crystal & space group & case & method & remark & result \\
\hline
Pd2CuAl4 & R-3m & - & r2SCAN+rVV10 & - & E_form -0.60 eV per atom \\
Hf2Co3Ni4 & C2/m & temperature: 1600 & PET-OMat, by classical dynamics & - & mean CLTE, 300 K to 1600 K (MD, universal potential) 13.4 ×10⁻⁶ K⁻¹ \\
RbPrO2 & R-3m & - & HSE & 4f levels left out & theoretical E_g (direct) 4.81 eV; theoretical band gap in the presence of spin-orbit coupling 4.73 eV \\
Ag4In & Pnma & - & r²SCAN & - & bulk modulus K 92 GPa \\
LiDyO2 & Pnma & neutral vacancy on the oxygen sublattice, in the oxygen-rich limit & r²SCAN & - & energy of formation 7.17 eV \\
Ge2Sb2Se5 & P-3m1 & - & HSE & - & theoretical E_g (direct) 0.51 eV; theoretical band gap in the presence of spin-orbit coupling 0.44 eV \\
K3Au4 & Immm & - & r²SCAN & - & net spin moment 0.00 μB per atom \\
SnTe3 & P4/mmm & (001) surface & r2SCAN+rVV10 & - & work function φ 4.76 eV \\